Simulation summary

Crystal & Space group & Functional & Result \\
\hline
ScAuZn & P-62m & r2SCAN meta-GGA & ε$_{1}$ at 633 nm -8.3; imaginary part of the dielectric function at 633 nm 28 \\
NiRh$_{2}$Sn$_{4}$ & R-3m & r2SCAN meta-GGA & volume-normalized absorption cross section of a small nanosphere in water (400–700 nm) 14 μm²/μm³; volume-normalized absorption cross section of a small nanosphere in water (700–1350 nm) 6.5 μm²/μm³ \\
C6H4PbS2 & P21/c & r2SCAN+rVV10 & minimum carbon–hydrogen bond distance d$_{min}$ 1.08 angstrom; shortest C–C bond length 1.39 angstrom; minimum carbon–sulfur bond distance d$_{min}$ 1.77 angstrom; minimum lead–sulfur bond distance d$_{min}$ 2.85 angstrom \\
AgZn$_{2}$Ga & R3m & r2SCAN meta-GGA & reflectivity for light of wavelength 450 nm 81 %; reflectivity for light of wavelength 550 nm 79 %; reflectivity for light of wavelength 633 nm 77 %; reflectivity for light of wavelength 650 nm 77 % \\